Simulation summary

GGA-PBEsol predicts that a Sr atom occupying a Ba lattice site (Sr_Ba) (next to 2 Ga and 6 Pt) in triclinic Ba3Pt3Ga intermetallic (P-1, #2) (1 out of 12) has a density of states within about 0.4 eV of the Fermi energy of 0.452 states/eV per atom.